Calculated properties

Within r²SCAN on HSE06 geometries, Ga on Hf's site next to Sc on Hf's site in HfZrO4 (Pc) (polar orthorhombic phase, Hf and Zr in alternate (001) planes, charge -1, spin 1/2, about C1 symmetry, nucleus: Zr with 7 O at 2.02 to 2.34 Å, 2.34 Å from the atom with the most spin) (remark: this charge is never the stable one; the isotropic part lacks core polarization; in a test radical the isotropic part was over 25% off the all-electron value) is found to have a b(⁹¹Zr) (axial hf coupling, A∥ = a + 2b) of -0.41 MHz. Within HSE06, a fluorine-for-oxygen substitution next to an yttrium-for-zirconium substitution in monoclinic ZrO2 (P2_1/c) (charge -1, spin 1/2, on the O site with 3 Zr at a mean 2.09 Å, about C1 symmetry, nucleus: Zr with 7 O at 2.05 to 2.29 Å, 5.71 Å from the atom with the most spin) (remark: hardly checked against measurements for such a metal; the orbital term is left out, and may be large; the isotropic part lacks core polarization) is found to have a b(⁹¹Zr) (axial hf coupling, A∥ = a + 2b) of 0.45 MHz.